Computed values

reaction of H3PO4 with Si(OH)2F–OSi(OH)3 (model compound for SiO2) that cleaves the Si–O linkage in aqueous solution, associative pathway, 3 additional explicit waters, etchant concentration 1 mol/L by ωB97M-V/SMD//B3LYP-D4 (remark: this method missed its lab check) => ΔEel(separated reactants → reactant complex) -67.4 kJ mol⁻¹, electronic energy ΔE of the first TS (formation of the silicon-oxygen bond) with the isolated reactants as zero -48.6 kJ mol⁻¹, electronic energy of the first intermediate (adduct) relative to the separated reactants -58.9 kJ mol⁻¹, ΔE_elec of the H-transfer transition state TS2 vs. separated reactants -31.4 kJ mol⁻¹, electronic energy ΔE of intermediate 2 (adduct) referenced to the free reactants -38.6 kJ mol⁻¹, electronic energy of the silicon–oxygen bond cleavage transition state (TS3) referenced to the infinitely separated reactants -35.0 kJ mol⁻¹
reaction of aqueous OH⁻ with Si(SiH3)3-F (a cluster model of Si after halogen etching) that breaks the Si-F bond, associative pathway, 6 additional explicit waters, etchant concentration 1 mol/L by ωB97M-V/SMD//B3LYP-D4 (remark: this method missed its lab check) => ΔEel(separated reactants → reactant complex) -40.5 kJ mol⁻¹, electronic energy of TS1 (Si–O bond formation and H transfer) relative to the separated reactants -41.3 kJ mol⁻¹, Eel(adduct intermediate) − Eel(separated reactants) -81.8 kJ mol⁻¹, electronic energy of the second saddle point (Si-F breaking) relative to the separated-reactant asymptote -76.9 kJ mol⁻¹, electronic energy of the post-reaction complex with respect to the separated reactants -93.7 kJ mol⁻¹